{"compound": "CuAlI4", "system": "two-dimensional (2D) nanosheet, +1% in-plane biaxial strain", "method": "PBE+D3(BJ)", "energy relative to the unstrained cell [meV/atom]": 1.229, "mean in-plane stress, positive in tension [N/m]": 0.457}
{"compound": "ordered WSe1.5Te0.5", "space_group": "Imm2, no. 44", "system": "-3.6% biaxial strain parallel to (010), zero out-of-plane strain", "method": "GGA-PBE", "calculated smallest direct gap [eV]": 0.809}
{"compound": "ordered Ni2Ge0.75Si0.25", "space_group": "Imm2, no. 44", "method": "GGA-PBEsol", "longest distance from Ni to its first shell of neighbours [Å]": 2.652}
{"compound": "MnFePt", "space_group": "Cm, no. 8", "method": "GGA-PBEsol", "net moment [μB/atom]": 0.00}
{"compound": "Ca2AuN", "space_group": "Fm-3m, no. 225", "system": "pressure: 10 GPa", "method": "GW (G₀W₀@PBE)", "calculated smallest direct gap [eV]": 0.903}
{"compound": "TbCrSi3", "space_group": "Cmmm, no. 65", "method": "GGA-PBE", "energy of formation [eV/atom]": -0.29}
{"compound": "Ge4S2SeTe", "space_group": "Pm", "system": "+2% biaxial strain in the (001) plane", "method": "DFT-LDA", "volume [Å³/atom]": 22.4}
{"compound": "Pb2FeNbO6", "space_group": "Pmm2", "system": "spins alternating (100) planes", "method": "r²SCAN", "net moment [μB/atom]": 0.00}
{"compound": "ordered Ge0.75Si0.25", "space_group": "P-6m2, no. 187", "system": "ε = +3% along [0001], all other strain components zero", "method": "GGA-PBEsol", "remark": "without LO-TO splitting", "top optical phonon [cm-1]": 382}
{"compound": "Mg2CdWTe6", "space_group": "Imm2, no. 44", "method": "DFT-LDA", "remark": "doubtful", "density of states within about 0.2 eV of the Fermi level [states/eV per atom]": 0.224}
{"compound": "LuPb2TaO6", "space_group": "R3, no. 146", "method": "HSEsol", "calculated band gap [eV]": 2.59}
{"compound": "CsAsF6", "space_group": "R-3, no. 148", "method": "GGA-PBEsol", "calculated smallest direct gap [eV]": 5.362}